When Bi3SbS6 [P2_1/m] is calculated with an optimally tuned hybrid with spin-orbit coupling, the calculated E_gap is 0.94 eV.